Simulation summary

## KLiMoO₄ in Cc, No. 9
r2SCAN results
mean Bader basin volume (K): 20.5 Å³
mean Bader basin volume (Li): 3.0 Å³
mean Bader basin volume (Mo): 11.4 Å³
mean Bader basin volume (O): 19.5 Å³

## C₁₂H₁₈Cl₂N₂PdS in P1̄, No. 2
r2SCAN+rVV10 results
mean Bader basin volume (N): 12.0 Å³
mean Bader basin volume (H): 6.3 Å³
mean Bader basin volume (Pd): 19.9 Å³
mean Bader basin volume (C): 9.3 Å³
mean Bader basin volume (S): 20.2 Å³
mean Bader basin volume (Cl): 30.7 Å³

## TaPdAu in Imm2, No. 44
r2SCAN results
mean Bader basin volume (Ta): 13.8 Å³
mean Bader basin volume (Pd): 16.4 Å³
mean Bader basin volume (Au): 18.6 Å³

## Ca₃Ni₃Zn₈ in Immm, No. 71
r2SCAN results
mean Bader basin volume (Ca): 13.5 Å³
mean Bader basin volume (Ni): 16.1 Å³
mean Bader basin volume (Zn): 18.6 Å³

## La2Mg2Ni15 in R-3m
r2SCAN results
mean Bader basin volume (La): 19.4 Å³
mean Bader basin volume (Mg): 5.3 Å³
mean Bader basin volume (Ni): 13.5 Å³

## Tl₂Mg₂USe₆ in C2/m, No. 12
r2SCAN+rVV10 results
mean Bader basin volume (Tl): 30.8 Å³
mean Bader basin volume (Mg): 6.2 Å³
mean Bader basin volume (U): 18.6 Å³
mean Bader basin volume (Se): 34.5 Å³

## Cu₆TiGeS₈ in F4̄3m, No. 216
r2SCAN results
mean Bader basin volume (Cu): 13.2 Å³
mean Bader basin volume (Ti): 10.4 Å³
mean Bader basin volume (Ge): 13.6 Å³
mean Bader basin volume (S): 23.4 Å³

## Cs₂Tl₄O₇ in P3̄1m, No. 162
r2SCAN results
mean Bader basin volume (Cs): 30.1 Å³
mean Bader basin volume (Tl): 17.5 Å³
mean Bader basin volume (O): 14.8 Å³

## CuFeAlO₄ in P4₁22, No. 91
r2SCAN+U results
mean Bader basin volume (Cu): 10.6 Å³
mean Bader basin volume (Fe): 7.5 Å³
mean Bader basin volume (Al): 3.2 Å³
mean Bader basin volume (O): 12.1 Å³

## CaSb2F12 in P-1
r2SCAN+rVV10 results
mean Bader basin volume (Ca): 11.9 Å³
mean Bader basin volume (Sb): 8.2 Å³
mean Bader basin volume (F): 15.3 Å³

## W₃Pt₂N in P4₁32, No. 213
r2SCAN results
mean Bader basin volume (W): 12.9 Å³
mean Bader basin volume (Pt): 16.7 Å³
mean Bader basin volume (N): 8.7 Å³

## BaS₄O₁₃ in C2/c, No. 15
r2SCAN results
mean Bader basin volume (Ba): 23.9 Å³
mean Bader basin volume (S): 4.1 Å³
mean Bader basin volume (O): 16.6 Å³